Simulation summary

Crystal & Symmetry & System & Theory & Remark & Specific surface energy [J m-2] \\
\hline
Co$_2$AgAl$_4$ (11$\bar{2}$0) surface & R$\bar{3}$m, rhombohedral & 4.2 Å film & MACE-MPA-0 (machine-learned potential) & - & 1.44 \\
rubidium permanganate (0 0 1) surface & Pnma, orthorhombic & 3.8 Å film & r²SCAN+SOC & doubtful: it includes the strain energy of another functional's geometry & 0.14 \\
Au$_8$Ga$_3$Sn$_2$ (1 0 0) surface & C2/m, monoclinic & 20.0 Å film & BEEF-vdW & doubtful: it includes the strain energy of another functional's geometry & 0.60 \\
Cs$_2$TlSb (0 1 0) surface & Imm2, orthorhombic & 9.4 Å film & r2SCAN meta-GGA & - & 0.25 \\
CaZn$_2$GaSi (1 0 0) surface & I$\bar{4}$m2, tetragonal & 4.0 Å film & GGA-PBEsol & - & 0.92 \\
Ir$_4$RhAl$_5$ (1 1 0) surface & P4/mmm, tetragonal & 8.5 Å film & rMS-RPBEl & doubtful: it includes the strain energy of another functional's geometry & 2.15 \\
Y5Ag & P4/mmm & (110) surface, 7.5 Å film & r²SCAN+D3(BJ)+SOC & - & 1.12 \\
LaSO (1 1 0) surface & Cmce, orthorhombic & 5.4 Å film & r2SCAN meta-GGA & - & 0.96 \\
Sc$_5$MnCu$_4$ (1 1 0) surface & P4/mmm, tetragonal & 4.5 Å film & HISS & doubtful: it includes the strain energy of another functional's geometry & 1.29 \\
Cu$_3$Si$_2$ (10$\bar{1}$1) surface & R$\bar{3}$m, rhombohedral & 9.3 Å film & PET-OMat-S (machine-learned potential) & - & 1.07 \\
Fe$_4$CoAl$_2$ (0001) surface & R$\bar{3}$m, rhombohedral & 11.5 Å film & HSE06 hybrid DFT & doubtful: it includes the strain energy of another functional's geometry & 2.69 \\
Sc$_3$RuPt$_2$ (10$\bar{1}$0) surface & P$\bar{3}$m1, trigonal & 7.9 Å film & r2SCAN meta-GGA & - & 1.71 \\
Ca$_2$HgSn (1 1 0) surface & Fm$\bar{3}$m, cubic & 10.7 Å film & rev-vdW-DF2 & doubtful: it includes the strain energy of another functional's geometry & 0.72 \\
TiNb (1 1 0) surface & P4/mmm, tetragonal & 9.7 Å film & HSE12 & doubtful: it includes the strain energy of another functional's geometry & 2.30 \\
BaPtAuBi$_2$ (1 0 0) surface & P2$_1$/m, monoclinic & 10.0 Å film & DFT-LDA & doubtful: it includes the strain energy of another functional's geometry & 0.83 \\
InSnBi (1 1 0) surface & F$\bar{4}$3m, cubic & 12.9 Å film & SG4 & doubtful: it includes the strain energy of another functional's geometry & 0.36 \\
Y$_2$PtTe (10$\bar{1}$0) surface & R$\bar{3}$m, rhombohedral & 10.6 Å film & HSE06 hybrid DFT & doubtful: it includes the strain energy of another functional's geometry & 1.06 \\
Zr$_2$ZnC (0 0 1) surface & Cmcm, orthorhombic & 4.5 Å film & r2SCAN meta-GGA & - & 1.70 \\
lithium aluminum diselenide (0 1 0) surface & Pna2$_1$, orthorhombic & 4.1 Å film & r2SCAN meta-GGA & - & 0.31 \\
BaAl$_2$Ge$_2$ (1 0 1) surface & I4/mmm, tetragonal & 8.1 Å film & SevenNet-l3i5 (machine-learned potential) & - & 0.48 \\
BaCaPb & P4/nmm & (101) surface, 17.8 Å film & r2SCAN meta-GGA & - & 0.83 \\
double perovskite Ca$_2$CoTeO$_6$ (0 1 0) surface & - & 11.2 Å film & rMS-RPBEl & doubtful: it includes the strain energy of another functional's geometry & 0.96 \\
HoRu₂Ge₂ (holmium ruthenium germanide) & I4/mmm & (100) facet, 8.4 Å film & GGA-PBEsol & - & 2.05 \\
VPt$_3$ (0001) surface & P6$_3$/mmc, hexagonal & 8.9 Å film & AM05 & doubtful: it includes the strain energy of another functional's geometry & 2.08 \\
copper aluminum selenide (11$\bar{2}$0) surface & R3m, rhombohedral & 11.9 Å film & rMS-RPBEl & doubtful: it includes the strain energy of another functional's geometry & 0.06 \\
Ba$_3$In$_2$Ge$_2$ (1 0 0) surface & Immm, orthorhombic & 4.5 Å film & HSE06 hybrid DFT & doubtful: it includes the strain energy of another functional's geometry & 0.59 \\
Pd$_2$NiTe$_2$ (0 1 0) surface & Ibam, orthorhombic & 5.6 Å film & r2SCAN meta-GGA & - & 0.26 \\
Ta8Pt & Fmmm & (001) surface, 13.6 Å film & PET-MAD-S 1.6 (machine-learned potential) & - & 2.84 \\
nickel(II) metavanadate (0 0 1) surface & C2/c, monoclinic & 5.3 Å film & GGA-PBEsol & - & 0.62 \\
MgTaIr2 & P4/mmm & (110) surface, 4.2 Å film & DFT-LDA & doubtful: it includes the strain energy of another functional's geometry & 2.54 \\
Ti$_2$NbC (1 0 0) surface & C2/m, monoclinic & 9.9 Å film & HISS & doubtful: it includes the strain energy of another functional's geometry & 2.46 \\
Y$_3$CBi (10$\bar{1}$0) surface & P6$_3$/mmc, hexagonal & 11.7 Å film & r2SCAN meta-GGA & - & 0.54 \\